HSE06 run on InSn (112̄0) (No. 187), 14.6 Å slab finished: theoretical band gap = 0.00 eV [lab value: bulk InSn (phase not stated): band gap 0 eV (a metal, no gap)]
PBEsol run on ZnCdSn₂As₄ (No. 82) finished: transverse speed of sound in a polycrystal = 2.227 km/s, elastic Debye temperature = 248.5 K
LAK run on rhombohedral sodium azide (101̄0), 7.4 Å slab finished: electron affinity = 2.26 eV
r²SCAN run on W₂RuNi, (100) film, ~8 Å thick ({110} of the parent tetragonal lattice), outermost Ni replaced by Rh finished: work function = 4.77 eV
HSE06 run on RhNiCu₂ (100) (No. 119), 3.6 Å slab (remark: doubtful) finished: work function = 4.49 eV
PBEsol run on Mg₂Cd₂S₃Te (No. 160) finished: lowest optical phonon at the zone centre (negative if imaginary) = 30.55 cm⁻¹
vdW-DF3-opt1 run on Ta3MoGa2C2 (P3m1), (11-20) surface, 4.6 Å film (remark: doubtful: it includes the strain energy of another functional's geometry) finished: surface energy = 2.76 J/m²
r²SCAN run on perovskite gadolinium manganite (100), 11.1 Å slab (remark: not the ground state) finished: largest spin moment on one atom = 6.942 μB
SG4 run on Nb₂W₂Mo₃ (No. 12) (remark: doubtful: it includes the strain energy of another functional's geometry) finished: energy of formation = -0.08 eV per atom
r²SCAN run on La₂GaTe (No. 166) finished: lattice constant a = 4.379 Å, lattice constant c = 23.85 Å, density = 5.975 g/cm³, mean distance to the nearest neighbour = 3.189 Å, shortest distance between two atoms = 3.161 Å
HSE06 run on YRu₂Ge₂ (100) (No. 139), 6.3 Å slab finished: density of states within about 0.2 eV of the Fermi level = 0.431 states/eV per atom
BEEF-vdW run on LiNiSO₄F (No. 2), V_S⁰, supercell size: 32 atoms finished: net spin moment of the cell = 0.000 μB, largest spin moment on one atom = 1.686 μB